Calculated properties

F-decorated N dangling bond at an Si–N–Si site close to the Si<sub>2</sub>N<sub>2</sub>O-on-Si(001) interface, within non-crystalline Si<sub>2</sub>N<sub>2</sub>O, 3.2 Å from interface no. 2 by r²SCAN (remark: one site in one model; the site was built around H, so may be tight; a lower structure may be missing; not checked against measurements) => energy of the passivation reaction with respect to free F<sub>2</sub> molecules, for a Fermi level at the center of the Si bandgap (negative values exothermic) -1.40 eV, ΔE<sub>pass</sub> (from HF, 1/2 H<sub>2</sub> released, E<sub>F</sub> at Si midgap, negative if exothermic) 1.41 eV
C-for-O substitution with extra F near the interface of a-SiO<sub>2</sub> capping a-InGaZnO<sub>4</sub> (model 2), within non-crystalline InGaZnO<sub>4</sub>, 3.7 Å from interface no. 1 by HISS (remark: one site in one model; includes a wider rearrangement of the stack; an unsure charge correction; not checked against measurements) => ΔE<sub>pass</sub> relative to F<sub>2</sub> molecules, E<sub>F</sub> at mid-gap of a-InGaZnO<sub>4</sub> (negative = exothermic) -3.29 eV, energy change on passivation from HF, evolving 1/2 H<sub>2</sub>, with the Fermi level at midgap of amorphous InGaZnO<sub>4</sub> (exothermic < 0) -0.25 eV
dangling bond on a Ge atom back-bonded to three Ge atoms, with F added, near the interface between GeO<sub>2</sub> and Ge(001), d<sub>int</sub> = 0.8 Å (in Ge, from interface #1) by HISS (remark: one site in one model; the site was built around H, so may be tight; a lower structure may be missing; not checked against measurements) => energy of the passivation reaction with respect to free F<sub>2</sub> molecules, for a Fermi level at the center of the Ge bandgap (negative values exothermic) -3.63 eV, ΔE<sub>pass</sub> (from HF, 1/2 H<sub>2</sub> released, E<sub>F</sub> at Ge midgap, negative if exothermic) -0.59 eV